With HSE06, we obtain for a substitutional germanium impurity at the aluminum site (GeAl) (4-fold site) in Sr2Ag4ZnAl3 (P-4m2, No. 115) (site fraction 1/12) an electronic density of states near the Fermi level (within about 0.4 eV) of 0.433 states/eV per atom.

Calculations on TaNbW2Co12 (Pmm2, No. 25) with PBEsol yield an electronic density of states near the Fermi level (within about 0.4 eV) of 0.917 states/eV per atom and a maximum spin magnetic moment on a single atom of 0.000 μB.

With LDA, we obtain for TaWS4 (P-6m2) an electronic density of states near the Fermi level (within about 0.4 eV) of 0.348 states/eV per atom.

With r2SCAN, we obtain for a neutral oxygen interstitial defect (O_i) in Mo2C (Pnnm, No. 58) (cell size N_atoms = 24) (remark: doubtful: the average over energy may be far from the value at the Fermi level itself, and can even change the other way) an electronic density of states near the Fermi level (within about 0.4 eV) of 0.516 states/eV per atom.

Calculations on a neutral Bi vacancy (site 2 of 2) in Sr8PtBi5 (I-4) (28-atom cell) with PBEsol yield an electronic density of states near the Fermi level (within about 0.4 eV) of 0.243 states/eV per atom.

With PBEsol, we obtain for Fe substituting for Co (8-fold site) in Sc3TaCo4 (P4/mmm) (1 in 16) (remark: doubtful) an electronic density of states near the Fermi level (within about 0.4 eV) of 0.733 states/eV per atom, a total spin moment ms of the cell of 5.339 μB and a maximum spin magnetic moment on a single atom of 0.561 μB.

Calculations on a substitutional manganese impurity at the molybdenum site (MnMo) in WMoSi2 (P4mm, No. 99) (site fraction 1/8) with r2SCAN yield an electronic density of states near the Fermi level (within about 0.4 eV) of 0.331 states/eV per atom.

Calculations on a neutral molybdenum monovacancy (VMo) (site 1 of 5) in TaMo7N8 (Cm, No. 8) (cell size N_atoms = 32) with r2SCAN yield an electronic density of states near the Fermi level (within about 0.4 eV) of 0.418 states/eV per atom.

Calculations on TiWCu (P4/nmm, No. 129) with LDA yield an electronic density of states near the Fermi level (within about 0.4 eV) of 0.571 states/eV per atom.

Calculations on a neutral molybdenum monovacancy (VMo) in MoNi9Ga2 (P4/mmm, No. 123) (cell size N_atoms = 48) with BEEF-vdW yield an electronic density of states near the Fermi level (within about 0.4 eV) of 0.929 states/eV per atom, a spin polarisation in the vicinity of the Fermi level of -12.20 %, a total spin moment ms of the cell of 3.117 μB and a maximum spin magnetic moment on a single atom of 0.149 μB.

Calculations on Y5W2S12 (C2/m, No. 12) with PBEsol (remark: doubtful: a missing or small moment may come from starting with too little spin, or none) yield an electronic density of states near the Fermi level (within about 0.4 eV) of 0.264 states/eV per atom.

With LDA, we obtain for Cr16Si2Al9 (C2/m, No. 12) (near configuration) an electronic density of states near the Fermi level (within about 0.4 eV) of 0.743 states/eV per atom.

With PBEsol, we obtain for a substitutional copper impurity at the magnesium site (CuMg) (14-fold site) in Mg5PdAl (P4/mmm, No. 123) (site fraction 1/20) an electronic density of states near the Fermi level (within about 0.4 eV) of 0.354 states/eV per atom.

With PBEsol, we obtain for La2Ir4Sn3Sb (C222, No. 21) an electronic density of states near the Fermi level (within about 0.4 eV) of 0.513 states/eV per atom.

With HSE06, we obtain for SnSi5C2Ge4 (P3m1, No. 156) an electronic density of states near the Fermi level (within about 0.4 eV) of 0.041 states/eV per atom.

Calculations on Co substituting for Pt (4-fold site) in Sr2Pt3ZnGe4 (P-4m2) (16.7% Co) with r2SCAN+rVV10+SOC yield an electronic density of states near the Fermi level (within about 0.4 eV) of 0.476 states/eV per atom.

With PBEsol, we obtain for a neutral Rh vacancy (4-fold site) in Sr2Rh3AgSb4 (P-4m2) (30-atom cell) an electronic density of states near the Fermi level (within about 0.4 eV) of 0.530 states/eV per atom.

With LDA, we obtain for a neutral rubidium monovacancy (VRb) in RbMnAs (P4/nmm, No. 129) (cell size N_atoms = 24) an electronic density of states near the Fermi level (within about 0.4 eV) of 0.509 states/eV per atom, a total spin moment ms of the cell of 0.000 μB and a maximum spin magnetic moment on a single atom of 3.633 μB.

With r2SCAN, we obtain for a neutral H interstitial in HfCuGaAl (Pmmm) (32-atom cell) an electronic density of states near the Fermi level (within about 0.4 eV) of 0.299 states/eV per atom.

With PBEsol, we obtain for a substitutional phosphorus impurity at the tellurium site (PTe) in Sn3AsTe2 (P-1, No. 2) (site fraction 1/12) an electronic density of states near the Fermi level (within about 0.4 eV) of 0.468 states/eV per atom.

With r2SCAN, we obtain for a neutral iron monovacancy (VFe) in Fe2CoGe (P4/mmm, No. 123) (cell size N_atoms = 32) an electronic density of states near the Fermi level (within about 0.4 eV) of 0.627 states/eV per atom, a spin polarisation in the vicinity of the Fermi level of -39.82 %, a total spin moment ms of the cell of 54.78 μB and a maximum spin magnetic moment on a single atom of 2.932 μB.

With PBEsol, we obtain for a neutral palladium monovacancy (VPd) (site 3 of 4) in NbCr2Pd9 (P4/mmm, No. 123) (cell size N_atoms = 48) an electronic density of states near the Fermi level (within about 0.4 eV) of 0.828 states/eV per atom, a spin polarisation in the vicinity of the Fermi level of 57.81 %, a total spin moment ms of the cell of 23.99 μB and a maximum spin magnetic moment on a single atom of 3.045 μB.

Calculations on a substitutional strontium impurity at the yttrium site (SrY) in YB2C2 (I4/mcm, No. 140) (site fraction 1/8) with PBEsol yield an electronic density of states near the Fermi level (within about 0.4 eV) of 0.165 states/eV per atom.

With PBEsol, we obtain for Zn substituting for Ir in IrGe4 (P3121) (1 in 6) an electronic density of states near the Fermi level (within about 0.4 eV) of 0.289 states/eV per atom.